DFT results

Calculations on interstitial F beneath the mixed Si/Ti-terminated (131) surface of C54 TiSi2 (a < b < c axes, 1.4 F atoms/nm² coverage, favoured site 2.15 to 4.3 Å below the surface) with r²SCAN+rVV10 on rescaled rev-vdW-DF2 geometries (remark: the same calculation in rev-vdW-DF2 missed its lab check on pure metals; metastable, as a structure with a displaced host atom lies lower) yield an absorption energy (F taken from gaseous HF minus ½ H2, negative if exothermic) of 1.89 eV and an energy relative to F on the surface of 4.03 eV.